DFT results

The initial uptake of dichlorobis(cyclopentadienyl)hafnium after the inhibitor acetic acid (100 Pa; a full layer wherever it stays) on bare W(110) surface versus an amorphous Si$_3$N$_4$ surface with 4.3 NH$_2$ per nm² and 4.3 NH per nm² (partial pressure of the precursor: 10 Pa) was studied in transition-state theory on r2SCAN+rVV10 (no better than guessing on published processes) (remark: this method missed its lab check on sticking probabilities; first steps on ideal surfaces, not a film's selectivity; one patch of a glass that a learned potential made; the limits are for a further step that takes 1 s or no time; the reference surface relaxed to a lower form; the slab has a lower form; this approach missed its lab check on selectivity; uptake on Si3N4 is rough; uptake on W(110) may be too low), where its lower bound on the base-10 logarithm of the uptake rate on W(110) relative to Si$_3$N$_4$ at 150 °C equals -37.5, its lower bound on the base-10 logarithm of the uptake rate on W(110) relative to Si$_3$N$_4$ at 250 °C equals -30.2, its lower bound on the base-10 logarithm of the uptake rate on W(110) relative to Si$_3$N$_4$ at 350 °C equals -25.3, its upper limit of the common logarithm of the uptake rate on W(110) divided by that on Si$_3$N$_4$, 150 °C equals -24.5, its upper limit of the common logarithm of the uptake rate on W(110) divided by that on Si$_3$N$_4$, 250 °C equals -19.7 and its upper limit of the common logarithm of the uptake rate on W(110) divided by that on Si$_3$N$_4$, 350 °C equals -16.4.